Computed values

Compound & Case & Functional & Remark & Result \\
\hline
dried a-SiO$_2$ substrate with strained Si exposed at the surface and free OH at 1.4 groups/nm² & reaction Mo(CO)6 → Mo(CO)5* + CO, 1.45 nm² supercell & rev-vdW-DF2//r2SCAN+rVV10 & r2SCAN+rVV10 missed its lab check on barriers; one patch of a glass that a learned potential made; the slab has a lower form & E$_a$ from the adsorbed state 1.30 eV; transition-state energy referenced to the reactants at infinite separation 0.78 eV \\
chlorine-covered (111) surface of silicon & reaction GeCl2(g) + Cl* → GeCl3* (insertion in a surface bond) at a surface Si atom, 1.15 nm² supercell & HSE06-D3(BJ)//r2SCAN+rVV10 & not checked against measurements & E$_a$ (from the adsorbed state) 1.50 eV; E(TS) − E(separated reactants) 1.11 eV; E$_a$ (reverse) 0.81 eV; maximum cumulative rise in energy from any state to a later one on the reaction profile, net of any dips 1.50 eV \\